r2SCAN meta-GGA gives LiRhSn4 [No. 140] a tin electric field gradient (Vzz) of -7.75 ×10²¹ V/m² and an asymmetry parameter η of the Sn EFG tensor of 0.66.
r2SCAN meta-GGA predicts that YTa2Ge2 [I4/mmm] has a calculated electronic band gap Eg with SOC included of 0.00 eV.
r2SCAN meta-GGA gives Ba2SrGa2 [Immm] an absorption cross section per unit volume of a small sphere in water from 400 to 700 nm of 23 μm²/μm³ and an absorption cross section per unit volume of a small sphere in water from 700 to 1350 nm of 5.4 μm²/μm³.
r2SCAN meta-GGA predicts that Pd5PtCu6 [No. 12] has a Pd–Cu nearest-neighbor distance of 2.62 Å and a Pt–Cu nearest-neighbor distance of 2.62 Å.